Calculated properties

crystal; system; functional; remark; result
Nb_6/SiO₂(101) (α-cristobalite, 2.4 OSiMe3 nm⁻², 2.4 OH nm⁻²); lowest flat-lying form; r2SCAN+rVV10; "may include a change of the surface itself; an atom lies within the surface; the flat form isn't level"; "shortest Nb-Nb distance within the cluster 2.13 Å; shortest distance to a surface O atom 2.18 Å; net Bader charge on the cluster 1.70 e; net Hirshfeld spin moment on the cluster 0.1 μB; adhesion energy against the free cluster frozen in this shape (positive if bound) 2.52 eV"
a 5-atom Nb cluster on bare rutile TiO2(110); lowest heaped or upright form; r2SCAN+rVV10; depends on the slab's thickness; "shortest Nb-Nb distance within the cluster 2.71 Å; shortest distance to a surface O atom 2.05 Å; net Bader charge on the cluster 3.32 e; net Hirshfeld spin moment on the cluster 1.1 μB; adhesion energy against the free cluster frozen in this shape (positive if bound) 13.34 eV"
clean distorted cubic TaN(100) surface with an adsorbed Nb_4 cluster; lowest heaped or upright form; GGA-PBEsol; a soft, vacancy-free slab, unlike the real crystal; "shortest Nb-Nb distance within the cluster 2.54 Å; shortest distance to a surface N atom 2.04 Å; net Bader charge on the cluster 0.91 e; net Hirshfeld spin moment on the cluster 2.0 μB; adhesion energy against the free cluster frozen in this shape (positive if bound) 8.24 eV"
a 3-atom Nb cluster on bare AlN(10-10); lowest heaped or upright form; r2SCAN+rVV10; -; "shortest Nb-Nb distance within the cluster 2.34 Å; shortest distance to a surface N atom 2.30 Å; net Bader charge on the cluster 0.24 e; net Hirshfeld spin moment on the cluster 1.1 μB; adhesion energy against the free cluster frozen in this shape (positive if bound) 6.16 eV"